Calculations on a Tc_{In} center in c-indium sesquioxide (charge +1, spin 3/2, on the In site with 6 O at a mean 2.18 Å, about S6 symmetry, nucleus: In with 6 O at 2.12 to 2.22 Å, 3.84 Å from the atom with the most spin, mean of 6 alike) with HSE06 hybrid DFT yield a C_Q(¹¹⁵In) of -122 MHz, a nuclear quadrupole coupling asymmetry η of 0.55, a spin-up minus spin-down electron count in the atom's Voronoi cell of 0.002 electrons, a l = 0 projected spin population in the atom's PAW sphere of 0.002 electrons and a net p-electron spin within the atom's projector augmented-wave sphere of 0.001 electrons.